Task: estimate the DFT-PBEsol result for NiRu$_{9}$ [P-6m2] (-1.2% biaxial strain in the (0001) plane).
Answer: density of states within about 0.2 eV of the Fermi level 0.878 states/eV per atom, energy relative to the unstrained cell 8.926 meV/atom and mean in-plane stress, positive in tension -9.086 GPa

Q: What does DFT-PBEsol give for Co$_{4}$NiGe$_{2}$ [R-3m] (+1.5% biaxial strain in the (0001) plane)?
A: The strain normal to the (0001) plane is -0.881 %.

Q: What does r2SCAN+rVV10 give for CoMo$_{4}$Ti$_{5}$ [P4/mmm]?
A: The calculated band gap is 0.00 eV.

Q: What does MACE-MPA-0 (machine-learned potential) give for Ge$_{6}$STe$_{5}$ [C2/m]?
A: The volume is 25.9 Å³/atom.

Task: estimate the SevenNet-l3i5 (machine-learned potential) result for ZrTiC [R3m].
Answer: formation energy -0.67 eV/atom

Q: What does PET-OMat-S (machine-learned potential) give for GaPdZr [P6$_{3}$/mmc]?
A: The shear modulus (Hill average) is 50.31 GPa, the Young's modulus (Hill average) is 133.2 GPa, the elastic constant C11 is 237.5 GPa, the elastic constant C12 is 99.31 GPa, the elastic constant C13 is 83.42 GPa and the elastic constant C33 is 154.8 GPa.

Q: What does MS-B86bl give for MnMgSe$_{2}$ [P4/mmm] (remark: not the ground state)?
A: The largest spin moment on one atom is 4.502 μB.

Q: What does rev-vdW-DF2 give for InTeCl [C2/m]?
A: The formation energy is -0.67 eV/atom.